DFT results

Formula; Symmetry; Functional; Result; measured
Ti3Mn6Al2Si2; R-3m; DFT-PBEsol; "shear modulus G 99 GPa; modulus of elasticity 257 GPa"; -
cubic SrF2; Fm-3m; DFT (r2SCAN); "shear modulus G 36 GPa; modulus of elasticity 92 GPa"; shear modulus = 35 GPa (cubic, 293 K, polycrystal average from single-crystal data), Young's modulus = 88 GPa (298 K)
cubic Mn3WC; #221; DFT (r2SCAN); "shear modulus G 157 GPa; modulus of elasticity 384 GPa"; -
triclinic VCoO3; #2; r2SCAN+U; "shear modulus G 76 GPa; modulus of elasticity 200 GPa"; -
tetragonal Nb12CrO10; #107; DFT (r2SCAN); "shear modulus G 126 GPa; modulus of elasticity 318 GPa"; -
hexagonal Li8AsCl5; #187; r2SCAN+rVV10; "shear modulus G 17 GPa; modulus of elasticity 44 GPa"; -
MnBr2; P-3; r2SCAN+U+rVV10; "shear modulus G 16 GPa; modulus of elasticity 40 GPa"; -
trigonal Ti2ScSe6; #162; r2SCAN+rVV10; "shear modulus G 20 GPa; modulus of elasticity 51 GPa"; -
trigonal Pd5CoLa3Sr3As6; #157; DFT (r2SCAN); "shear modulus G 38 GPa; modulus of elasticity 98 GPa"; -
rhombohedral ScMn2NaO4; #166; r2SCAN+U; "shear modulus G 48 GPa; modulus of elasticity 125 GPa"; -
tetragonal Pt2Mn; #139; DFT (r2SCAN); "shear modulus G 81 GPa; modulus of elasticity 214 GPa"; -
spinel tricobalt tetraselenide; -; DFT (r2SCAN); "shear modulus G 50 GPa; modulus of elasticity 125 GPa"; -
monoclinic InRhO4H2; #6; r2SCAN+rVV10; "shear modulus G 78 GPa; modulus of elasticity 204 GPa"; -
YAlO3; Imma; DFT (r2SCAN); "shear modulus G 107 GPa; modulus of elasticity 274 GPa"; -
orthorhombic Pt3Sc2Si2; #55; DFT (r2SCAN); "shear modulus G 98 GPa; modulus of elasticity 249 GPa"; -
triclinic VNbF6; #2; r2SCAN+U; shear modulus G 18 GPa; -
CoInO3; Cmcm; DFT (r2SCAN); "shear modulus G 72 GPa; modulus of elasticity 190 GPa"; -
BeB2N2; Pnnm; DFT (r2SCAN); "shear modulus G 141.2 GPa; modulus of elasticity 355 GPa"; -
trigonal Bi4Mg5Ba; #164; r2SCAN+rVV10; "shear modulus G 18 GPa; modulus of elasticity 48 GPa"; -
tetragonal ZrMn2O4; #91; r2SCAN+U; "shear modulus G 51 GPa; modulus of elasticity 137 GPa"; -
calcium-ferrite-type CaCr2O4; -; r2SCAN+U; "shear modulus G 115 GPa; modulus of elasticity 288 GPa"; -
ε-Fe2N; P-31m; DFT (r2SCAN); "shear modulus G 89 GPa; modulus of elasticity 227 GPa"; -
Fr2Te; Pnma; r2SCAN+rVV10; "shear modulus G 3 GPa; modulus of elasticity 9 GPa"; -
Na10Ni7Al12O36; C2/m; DFT (r2SCAN); "shear modulus G 80 GPa; modulus of elasticity 199 GPa"; -